formula  method  remark  result
Fm-3m KCl(100) on I4/mmm Cs2HgO2(001), lattice match 2  r2SCAN+rVV10 with HSE06 band edges  -  valence band lineup (KCl measured from Cs2HgO2) -2.96 eV; conduction band lineup (KCl measured from Cs2HgO2) 0.229 eV
Fm-3m NaF(100) on P42/mnm MgH2(100), fit 3  r2SCAN+rVV10 with HSE06 band edges  -  valence band lineup (NaF measured from MgH2) -3.29 eV; conduction band lineup (NaF measured from MgH2) 0.666 eV
P-3m1 CaMg2N2(0001) on R-3m LaSb5O12(10-11)  r2SCAN+rVV10 with HSE06 band edges  -  valence band lineup (CaMg2N2 measured from LaSb5O12) 2.40 eV; conduction band lineup (CaMg2N2 measured from LaSb5O12) 0.998 eV
P63mc ZnS(10-10) [4H polytype] on Fm-3m LiF(100)  r2SCAN+rVV10 with HSE06 band edges  -  valence band lineup (ZnS measured from LiF) 3.79 eV; conduction band lineup (ZnS measured from LiF) -4.62 eV
Pm-3m KMgF3(100) on P4/nmm BiOBr(001)  r2SCAN+rVV10 with HSE06 band edges  -  valence band lineup (KMgF3 measured from BiOBr) -1.06 eV; conduction band lineup (KMgF3 measured from BiOBr) 5.95 eV
Fm-3m KF(100) on P4/mbm RbAlF4(111), lattice match 2  r2SCAN+rVV10 with HSE06 band edges  -  valence band lineup (KF measured from RbAlF4) 2.01 eV; conduction band lineup (KF measured from RbAlF4) 0.753 eV
Fm-3m RbBr(100) on P-421m BaS3(100), fit 2  r2SCAN+rVV10 with HSE06 band edges  -  valence band lineup (RbBr measured from BaS3) -1.41 eV; conduction band lineup (RbBr measured from BaS3) 1.49 eV
P4/nmm NdOCl(001) on I4mm Pb2ZrTiO6(110) [perovskite (100)]  r2SCAN+rVV10 with HSE06 band edges  4f levels left out  valence band lineup (NdOCl measured from Pb2ZrTiO6) -2.74 eV